Computed values

Ta4W2Mo3 (P-3m1, #164) / GAM / calculated band gap Eg: 0.00 eV
NaCl-type GaTe, (0 0 1) facet, 11.6 Å thick / DFT-LDA (remark: doubtful: it includes the strain energy of another functional's geometry) / surface energy σ: 0.43 J/m²
ScInS3 (Cmc21), sheet, 1 layer / DFT-LDA / effective mass of electrons: 0.48 m0
RbAgO2 (C2/c, #15) / HSE06 hybrid DFT / calculated minimum direct band gap: 3.256 eV
Mg2ZnSn5O8 (Pmm2), Li substituting for Mg (site 2 of 2), 1 in 4 / r²SCAN+rVV10 / calculated maximum gap around the Fermi energy: 1.152 eV / calculated energy gap between occupied and unoccupied states: 0.000 eV
Cs2ZnSnTe4 (I-42m) / GGA-PBEsol / direction-averaged hole mass mh (harmonic mean): 0.461 m0 / shear modulus (VRH average): 8.93 GPa / Young's modulus (Voigt–Reuss–Hill average): 22.91 GPa / C11: 29.57 GPa / C12: 10.93 GPa
Ca2ZnNSb (P21/m, #11) / optB88-vdW (remark: doubtful: it includes the strain energy of another functional's geometry) / formation enthalpy: -0.91 eV per atom
ordered GeS0.5Te0.5 (Pmc21, #26), 2D form, 4-layer stack / optB88-vdW (remark: doubtful) / effective mass of electrons: 0.19 m0
Ga3N2As (P63mc, #186), point defect Vac_{Ga} (q = 0) (next to 3 N), supercell of 48 atoms / HSE06 hybrid DFT (remark: doubtful) / net magnetic moment of the simulation cell (spin only): 0.500 Bohr magnetons / maximum local spin moment: 0.083 Bohr magnetons
BaEu3H4Cl4 (I4mm, #107) / LDA+U (remark: doubtful: it includes the strain energy of another functional's geometry) / EuHCl–BaHCl mixing energy (P4/nmm endmembers as reference): 16.21 meV atom⁻¹
juangodoyite Na2CuC2O6 (P21/c, #14), point defect Ag_{Na}, substituted fraction x = 1/8 / DFT-LDA / net magnetic moment of the simulation cell (spin only): 1.988 Bohr magnetons / maximum local spin moment: 0.551 Bohr magnetons
TiTa6W5 (Immm) / HSE06 hybrid DFT / electronic density of states near the Fermi level (within about 0.4 eV): 0.689 states/eV per atom
Hf3S2Se3Te (Cm), sheet, 2 layers / rVV10 / calculated band gap Eg: 0.19 eV
Sc3S4 (Cmmm, #65) / LAK (remark: doubtful: it includes the strain energy of another functional's geometry) / formation enthalpy: -2.19 eV per atom
U4Ir4TlIn (P4/m, #83) / HISS (remark: doubtful: it includes the strain energy of another functional's geometry) / U2Ir2In–U2Ir2Tl mixing energy (P4/mbm endmembers as reference): -29.18 meV atom⁻¹
Ca2Pt4ZnSn3 (P-4m2), neutral Sn vacancy (5-fold site), 30-atom cell / HSE06 hybrid DFT / electronic density of states near the Fermi level (within about 0.4 eV): 0.395 states/eV per atom
Hf2ZrSnS8 (C2/m, #12), 2D form, 1-layer / HSE06+D3(BJ) / E_vac − E_CBM: 5.37 eV
Fe4CoSi (P4/mmm, #123), (1 0 1) facet, 10.6 Å thick / r2SCAN meta-GGA / surface energy σ: 2.40 J/m²
MgTeMoO6, Ta substituting for Mo in a sheet, 1 in 4 / HSE06 hybrid DFT / E_vac − E_CBM: 7.51 eV
Pb2ZrNbO6 (R3m, #160), point defect Ag_{Pb} (site 1 of 2), substituted fraction x = 1/8 / BEEF-vdW / electronic density of states near the Fermi level (within about 0.4 eV): 0.302 states/eV per atom
PdNi4 (C2/m, #12), (1 0 0) facet, 3.6 Å thick / rMS-RPBEl / electronic density of states near the Fermi level (within about 0.2 eV): 0.750 states/eV per atom / spin polarization P close to the Fermi level: -60.09 % / maximum local spin moment: 0.983 Bohr magnetons
Ta7NbC8 (R-3m) / PET-OMat-S (machine-learned potential) / shear modulus (VRH average): 174.8 GPa / Young's modulus (Voigt–Reuss–Hill average): 442.5 GPa / C11: 535.4 GPa / C12: 184.8 GPa / C13: 223.7 GPa / C33: 495.3 GPa
YHfSb (P4/nmm, #129), point defect Y_{Hf} (q = 0), supercell of 24 atoms / HSE06 hybrid DFT / electronic density of states near the Fermi level (within about 0.4 eV): 0.599 states/eV per atom
ordered Si0.5Ge0.5SSe (P21, #4) / rev-vdW-DF2 / SiSSe–GeSSe mixing energy (P21/c endmembers as reference): -0.299 meV atom⁻¹
CdHg3Te4 (R3m), (11-20) surface, 4.6 Å film / DFT-LDA (remark: doubtful: it includes the strain energy of another functional's geometry) / surface energy σ: 0.34 J/m²
Mn2Ga2Si (P-3m1, #164) / rMS-RPBEl (remark: doubtful: it includes the strain energy of another functional's geometry) / formation enthalpy: -0.17 eV per atom
hcp Ca (P63/mmc), (0001) surface, 16.0 Å film / HSE06 hybrid DFT / calculated band gap Eg: 0.00 eV [measured: bulk Ca (fcc, Fm-3m): band gap = 0 eV (a metal, no gap)]
Rb4MnBr6 (R-3c, #167) / PBEsol+DMFT / largest lasting magnetic moment of any d shell in the paramagnetic regime: 4.882 Bohr magnetons / largest instantaneous d-shell magnetic moment: 4.894 Bohr magnetons
Ti5Se4 (I4/m), (110) surface, 13.6 Å film / HSE03 / WF: 3.59 eV
α-ZrNCl, 2D form, 3-layer stack / r²SCAN+D3(BJ) / effective mass of electrons: 0.37 m0
HfOsAs (P-62m, #189), (10-10) facet, 11.3 Å thick / GGA-PBEsol (remark: doubtful: the cells may differ in a second way, such as a distortion that only some of them made, so their differences needn't come from the stated change) / surface energy σ: 2.26 J/m²
CsScS2 (R3m), (11-20) surface, 17.2 Å film / HSE06 hybrid DFT / ionization energy: 4.26 eV